Simulation summary

Q: What does r2SCAN-D4//ωB97X-D3(BJ) give for the MoCl⁻ + OH channel of dissociative attachment to MoCl(OH) in the gas phase (remark: not checked against measurements; a ground state's spin is unsure)?
A: The thermochemical onset at 0 K is 2.83 eV.

Task: estimate the scalar-relativistic Hartree-Fock result for a single gas-phase pair of neutral H and N atoms (lowest electronic state found, relative to the separate atoms) (remark: not checked against measurements).
Answer: interaction energy at a separation of 0.6 Å 8.705 eV, interaction energy at a separation of 0.7 Å 2.519 eV, interaction energy at a separation of 0.8 Å -0.501 eV and interaction energy at a separation of 0.9 Å -1.820 eV

Q: What does r2SCAN + harmonic transition-state theory give for trivalent Si center back-bonded to two N atoms and one O atom near the Si(001)/Si$_2$N$_2$O interface (3.5 Å into the amorphous Si2N2O from interface 1, total charge 0, reaction: Si-H + HF → Si-F + H2) (remark: one path at one site in one model; the products have a lower arrangement; only H's modes are counted; no tunnelling; not checked against measurements)?
A: The factor by which the reverse reaction is faster with hydrogen than with deuterium at 125 °C is 2.1 and the factor by which the reverse reaction is faster with hydrogen than with deuterium at 400 °C is 2.0.

Q: What does binary-encounter-Bethe (BEB) theory on Hartree-Fock orbitals with an ωB97M-V threshold give for gaseous CHBr (name: bromomethylene) (remark: not checked against measurements; a ground state's spin is unsure)?
A: The total EI cross section (70 eV) is 6.31 Å², the total EI cross section (100 eV) is 5.98 Å², the total EI cross section (200 eV) is 4.55 Å², the total EI cross section (500 eV) is 2.58 Å² and the total EI cross section (1000 eV) is 1.54 Å².

Q: What does ωB97X-D3(BJ) give for gaseous BH3(OH2)⁺ (doublet, cation of: aquatrihydridoboron)?
A: The largest H–B–O bond angle is 115 °.

Q: What does DFT-HSE06 give for missing oxygen atom in amorphous In-Ga-Zn oxide with In, Ga and Zn in the atomic ratio 2:1:1 (171-atom sample no. 6, Fermi level at the conduction band minimum, against ½O2) (remark: a learned potential made the glass; not checked against measurements)?
A: The sum of the lowest formation energy and the long-range migration barrier, charge +2 is 2.93 eV.

Q: What does DFT (LDA) give for the α-PbO$_2$ form of TiO$_2$ co-doped on the Ti sublattice with 4 Ga and 4 Sb per 8 formula units (lowest arrangement found, stress-free) (remark: the same calculation in r2SCAN+rVV10 missed its lab check; these methods wrongly put other TiO2 phases below rutile; the α-PbO2-type cell's phonons weren't tested)?
A: The energy relative to rutile is 30.9 meV per formula unit.

Q: What does scalar-relativistic Hartree-Fock give for a single gas-phase pair of neutral Sc and Xe atoms (lowest electronic state found, head-on collision, by centre-of-mass energy) (remark: not checked against measurements)?
A: The distance of closest approach r$_0$ at E = 1000 eV is 0.615 angstrom and the distance of closest approach r$_0$ at E = 3000 eV is 0.4254 angstrom.

Task: estimate the rev-vdW-DF2 result for HF adsorbed on Mo(110) already carrying 7.1 F adatoms per square nanometre (1.12 nm² cell) (remark: this method missed its lab check on clean surfaces; the layer rearranges into a higher form than its reference, and a lower one may exist; an adsorbed state may be short-lived).
Answer: energy of adsorption (negative = exothermic) -0.32 eV and adsorption energy relative to that on the clean surface (positive = destabilized) -0.01 eV

Task: estimate the RPBE on r2SCAN geometries result for vacancy-mediated Cu diffusion in Rh (Fm$\bar{3}$m) (on Rh's site, paired with a vacancy of Rh) (remark: the same calculation in r2SCAN missed its lab check on differences between solutes).
Answer: activation energy of diffusion with equilibrium vacancies 3.26 eV and diffusion activation energy at constant vacancy concentration 1.50 eV

Task: estimate the r2SCAN+rVV10 on rescaled rev-vdW-DF2 geometries result for Ga_Ni in NiSi(111) (Ni/Si-terminated, site depth 0.3 Å) (axes b < a < c, Ga relaxes off the site) (remark: the same calculation in rev-vdW-DF2 missed its lab check on pure metals).
Answer: Ga_Ni defect formation energy with chemical potentials from gas-phase GaH$_3$ minus 3/2 H$_2$ for Ga and the ferromagnetic elemental solid for Ni -0.73 eV and segregation energy ΔE$_{seg}$ referenced to a like site 4.0 Å beneath the surface (negative values favour this site) -1.61 eV

Q: What does r2SCAN+rVV10 give for the perovskite polymorph of BaTiO$_3$ ((111) film at -2% biaxial strain, space group R3m, pseudocubic axes a ≤ b ≤ c) (remark: not checked against measurements)?
A: The a is 3.965 angstrom, the b is 3.965 angstrom, the cell parameter along the c axis is 3.965 angstrom, the cell volume per formula unit is 62.29 Å^3, the avg. ∠M–X–M (X = anion linking MX₆ octahedra) is 173.4 ° and the max. cell-angle deviation from 90° is 1.1 °.